First-principles data

CaLi₂OS in P4/mmm was studied in HSE06, where its formation energy from the elements equals -2.01 eV per atom.
Within PBEsol+D3(BJ), In₄Al₂ZnMgSr₄ in P1 (remark: doubtful: it includes the strain energy of another functional's geometry) is found to have a formation energy from the elements of -0.37 eV per atom.
Mg₄Na₂Cs₂AsP₃ in I4mm was studied in SCAN+rVV10, where its formation energy from the elements equals -0.74 eV per atom.
CuScMg in Cmcm was studied in LDA (remark: doubtful: it includes the strain energy of another functional's geometry), where its formation energy from the elements equals -0.16 eV per atom.
Within LDA, Y₄SiGe₃O₁₄ in Pm (remark: doubtful: it includes the strain energy of another functional's geometry) is found to have a formation energy from the elements of -3.05 eV per atom.
cubic VCsF₃ was studied in PBEsol+D3(BJ)-ATM, where its formation energy from the elements equals -2.59 eV per atom.
Within r²SCAN, PbPtYLi in F-43m is found to have a formation energy from the elements of -0.86 eV per atom.
Within optB88-vdW, SnAg₅ in P-62m (remark: doubtful: it includes the strain energy of another functional's geometry) is found to have a formation energy from the elements of 0.00 eV per atom.
Within rSCAN, SnAlTa₆ in Pm-3 (remark: doubtful: it includes the strain energy of another functional's geometry) is found to have a formation energy from the elements of -0.09 eV per atom.
Within r2SCAN+SOC, Au₂Ag₄Y₄CaSr in Imm2 is found to have a formation energy from the elements of -0.52 eV per atom.
In₃Pt₃Zr₂Hf in Amm2 was studied in BEEF-vdW, where its formation energy from the elements equals -0.71 eV per atom.
Within optB88-vdW, PtPd2Al in I4/mcm (remark: doubtful: it includes the strain energy of another functional's geometry) is found to have a formation energy from the elements of -0.65 eV per atom.
Within TPSS, HgHf₅ in P4/mmm is found to have a formation energy from the elements of -0.05 eV per atom.
RuPtNiSi3 in R3m was studied in r²SCAN, where its formation energy from the elements equals -0.30 eV per atom.
Within optB88-vdW, Bi₄SOSe₂Cl₄ in Cm (remark: doubtful: it includes the strain energy of another functional's geometry) is found to have a formation energy from the elements of -0.87 eV per atom.
In experiments on W2B (I4/mcm), the formation enthalpy is -87 kJ/mol (single crystal). Within HSE06, W₂B in I4/mcm is found to have a formation energy from the elements of -0.27 eV per atom.